Computed values

At the r2SCAN level, La8In3 (C2/m) shows a mean Bader effective charge QB of La of 0.58 e and a mean Bader effective charge QB of In of -1.55 e.

At the r2SCAN level, Ca3Ni2Si7 (Cmmm) shows a mean Bader effective charge QB of Ca of 1.32 e, a mean Bader effective charge QB of Ni of -0.85 e and a mean Bader effective charge QB of Si of -0.32 e.

At the r2SCAN level, Ba3Ag2Si4 (C2/m) shows a mean Bader effective charge QB of Ba of 1.26 e, a mean Bader effective charge QB of Ag of -0.59 e and a mean Bader effective charge QB of Si of -0.65 e.

According to r2SCAN, Rb5Hg3F12 (P-62m) has a mean Bader effective charge QB of Rb of 0.91 e, a mean Bader effective charge QB of Hg of 1.38 e and a mean Bader effective charge QB of F of -0.72 e.

At the r2SCAN level, La2Ag15In2 (R-3m) shows a mean Bader effective charge QB of La of 1.61 e, a mean Bader effective charge QB of Ag of -0.24 e and a mean Bader effective charge QB of In of 0.17 e.

According to r2SCAN+rVV10, C13H10ClNO3S (P-1) has a mean Bader effective charge QB of C of 0.10 e, a mean Bader effective charge QB of H of 0.13 e, a mean Bader effective charge QB of O of -1.32 e, a mean Bader effective charge QB of N of -1.43 e, a mean Bader effective charge QB of S of 3.14 e and a mean Bader effective charge QB of Cl of -0.24 e.

According to r2SCAN+rVV10, La2YSb3 (C2/m) has a mean Bader effective charge QB of La of 1.59 e, a mean Bader effective charge QB of Y of 1.75 e and a mean Bader effective charge QB of Sb of -1.64 e.

According to r2SCAN, Sr8Mn2FeN8 (C2/m) has a mean Bader effective charge QB of Sr of 1.43 e, a mean Bader effective charge QB of Mn of 0.87 e, a mean Bader effective charge QB of Fe of 0.10 e and a mean Bader effective charge QB of N of -1.66 e.